First-principles data

a free-standing (011) film of 8 cation layers cut from polar orthorhombic (Pca21) Hf0.5Zr0.5O2, polar axis c, Hf and Zr in alternate planes, with 3 × (O added as a peroxide) on each face per 37 Å² cell by r²SCAN+rVV10 (remark: not checked against measurements) → mean QTAIM charge of the cations in cation plane 7 from the surface at the positive end of the polarization 2.67 e, mean QTAIM charge of the cations in cation plane 8 from the surface at the positive end of the polarization 2.61 e